Calculated properties

vertical ZrS2/MoTe2 heterostructure of monolayers by HSE06 with r²SCAN's spin-orbit shift (remark: unreliable, as it has next to no gap) → theoretical lower sheet's gap 1.37 eV, theoretical upper sheet's gap 1.98 eV
vertical Bi2Te2S/ZrNBr heterostructure of monolayers by HSE06 with r²SCAN's spin-orbit shift → theoretical lower sheet's gap 2.58 eV
vertical Mo0.75W0.25Se2/Sb2Te2Se heterostructure of monolayers by HSE06 with r²SCAN's spin-orbit shift → theoretical lower sheet's gap 0.762 eV, theoretical upper sheet's gap 1.78 eV
vertical ZnPS3/MoS2 heterostructure of monolayers by HSE06 with r²SCAN's spin-orbit shift → theoretical lower sheet's gap 2.07 eV, theoretical upper sheet's gap 3.43 eV
WS2 on HfS2 by HSE06 with r²SCAN's spin-orbit shift → theoretical lower sheet's gap 2.01 eV, theoretical upper sheet's gap 2.04 eV
vertical MoTe2/WS2 heterostructure of monolayers by HSE06 with r²SCAN's spin-orbit shift → theoretical lower sheet's gap 2.04 eV, theoretical upper sheet's gap 1.37 eV
vertical In2Se3-tet/ZrSSe heterostructure of monolayers by HSE06 with r²SCAN's spin-orbit shift → theoretical lower sheet's gap 1.38 eV, theoretical upper sheet's gap 1.50 eV
MoS2 on phosphorene by HSE06 with r²SCAN's spin-orbit shift → theoretical lower sheet's gap 1.55 eV, theoretical upper sheet's gap 2.07 eV